DFT results

| Formula | Case | Method | Remark | Result |
|---|---|---|---|---|
| bare W(110) | MoCl5 adsorbed on a full inhibitor layer of trimethoxy(phenyl)silane (bound by SiPh(OMe)3 → SiC9H13O3* + ½ H2; 1.3 per nm²), less one molecule per cell,, 1.48 nm² cell | transition-state theory on optB88-vdW//r2SCAN+rVV10 | not checked against measurements; with estimated vibrations | Arrhenius activation energy of molecular desorption at 400 °C 6.11 eV; log10 of the molecular desorption rate constant in s⁻¹ at 250 °C -40.2; log10 of the molecular desorption rate constant in s⁻¹ at 400 °C -27.1; log10 of the molecular desorption rate constant in s⁻¹ at 550 °C -18.7 |
| a-SiO$_2$ with an OH site density of 4.1 sites/nm² | Mo(CO)6 adsorbed on a full inhibitor layer of butanoic acid (bound by nPrCOOH + OH* → C4H7O2* + H2O; 3.4 per nm²), less one molecule per cell,, 1.45 nm² cell | transition-state theory on ωB97M-V//r2SCAN+rVV10 | not checked against measurements; one patch of a glass that a learned potential made; the slab has a lower form; with estimated vibrations | Arrhenius activation energy of molecular desorption at 250 °C 0.62 eV; log10 of the molecular desorption rate constant in s⁻¹ at 150 °C 9.0; log10 of the molecular desorption rate constant in s⁻¹ at 250 °C 10.5; log10 of the molecular desorption rate constant in s⁻¹ at 350 °C 11.4 |
| NH$_2$/NH-terminated amorphous Si$_3$N$_4$ (4.3 NH$_2$/nm², 4.3 NH/nm²) | tetrakis(ethylmethylamido)hafnium adsorbed on a full inhibitor layer of acetylacetone (enol) (bound by Hacac + NH2* → C5H7O2* + NH3; 3.4 per nm²), less one molecule per cell,, 1.16 nm² cell | transition-state theory on r2SCAN+rVV10 | not checked against measurements; crowded by its periodic images; one patch of a glass that a learned potential made; the slab has a lower form; with estimated vibrations | Arrhenius activation energy of molecular desorption at 250 °C 1.13 eV; log10(ν$_{des}$ / s⁻¹) for desorption of the intact molecule at 250 °C 21.9; log10 of the molecular desorption rate constant in s⁻¹ at 150 °C 8.5; log10 of the molecular desorption rate constant in s⁻¹ at 250 °C 11.0; log10 of the molecular desorption rate constant in s⁻¹ at 350 °C 12.8 |
| bare TiN(100) slab | MoCl5 adsorbed, 1.16 nm² cell | transition-state theory on optB88-vdW//r2SCAN+rVV10 | not checked against measurements | Arrhenius activation energy of molecular desorption at 250 °C 5.78 eV; log10 of the molecular desorption rate constant in s⁻¹ at 150 °C -49.7; log10 of the molecular desorption rate constant in s⁻¹ at 250 °C -36.6; log10 of the molecular desorption rate constant in s⁻¹ at 350 °C -27.6; log10 of the molecular desorption rate constant in s⁻¹ at 450 °C -21.2 |
| a-Al$_2$O$_3$ with an OH site density of 7.2 sites/nm² | Mo(CO)6 adsorbed on a full inhibitor layer of pyridine (bound by pyridine → pyridine*; 0.9 per nm²), 1.11 nm² cell | transition-state theory on rev-vdW-DF2//r2SCAN+rVV10 | not checked against measurements; one patch of a glass that a learned potential made; the slab has a lower form; with estimated vibrations | Arrhenius activation energy of molecular desorption at 250 °C 0.59 eV; log10 of the molecular desorption rate constant in s⁻¹ at 150 °C 9.4; log10 of the molecular desorption rate constant in s⁻¹ at 250 °C 10.8; log10 of the molecular desorption rate constant in s⁻¹ at 350 °C 11.7 |
| a-HfO$_2$ with an OH site density of 6.7 sites/nm² | (cyclopentadienyl)tris(dimethylamido)hafnium adsorbed on a full inhibitor layer of 2,2,6,6-tetramethyl-3,5-heptanedione (enol) (bound by Hthd + OH* → C11H19O2* + H2O; 1.7 per nm²), 1.19 nm² cell | transition-state theory on r2SCAN+rVV10 | not checked against measurements; one patch of a glass that a learned potential made; with estimated vibrations | Arrhenius activation energy of molecular desorption at 250 °C 0.66 eV; log10(ν$_{des}$ / s⁻¹) for desorption of the intact molecule at 250 °C 19.1; log10 of the molecular desorption rate constant in s⁻¹ at 150 °C 11.2; log10 of the molecular desorption rate constant in s⁻¹ at 250 °C 12.7 |
| bare ruthenium(0001) | (1-ethyl-1,4-cyclohexadiene)(ethylbenzene)ruthenium adsorbed on a full inhibitor layer of bis(dimethylamino)dimethylsilane (bound by SiMe2(NMe2)2 → SiC6H17N2* + ½ H2; 1.9 per nm²), less one molecule per cell,, 1.57 nm² cell | transition-state theory on optB88-vdW//r2SCAN+rVV10 | not checked against measurements; with estimated vibrations | Arrhenius activation energy of molecular desorption at 250 °C 1.35 eV; log10 of the molecular desorption rate constant in s⁻¹ at 150 °C 1.0; log10 of the molecular desorption rate constant in s⁻¹ at 250 °C 4.1; log10 of the molecular desorption rate constant in s⁻¹ at 350 °C 6.2 |
| bare copper(111) | dichlorobis(cyclopentadienyl)hafnium adsorbed on a full inhibitor layer of aniline (bound by aniline → C6H6N* + ½ H2; 5.4 per nm²), less one molecule per cell,, 1.48 nm² cell | transition-state theory on rev-vdW-DF2//r2SCAN+rVV10 | not checked against measurements; with estimated vibrations | Arrhenius activation energy of molecular desorption at 250 °C 0.48 eV; log10 of the molecular desorption rate constant in s⁻¹ at 150 °C 11.9; log10 of the molecular desorption rate constant in s⁻¹ at 250 °C 13.0 |
| bare molybdenum(110) | MoCl5 adsorbed on a full inhibitor layer of pyrrole (bound by pyrrole → C4H4N* + ½ H2; 4.6 per nm²), 1.54 nm² cell | transition-state theory on r2SCAN+rVV10 | not checked against measurements; each molecule is taken to wait as the bound ion; the adsorbed precursor is ionized, so this holds only at about one per cell; with estimated vibrations | Arrhenius activation energy of molecular desorption at 400 °C 2.16 eV; log10(ν$_{des}$ / s⁻¹) for desorption of the intact molecule at 400 °C 16.8; log10 of the molecular desorption rate constant in s⁻¹ at 250 °C -4.0; log10 of the molecular desorption rate constant in s⁻¹ at 400 °C 0.6; log10 of the molecular desorption rate constant in s⁻¹ at 550 °C 3.6 |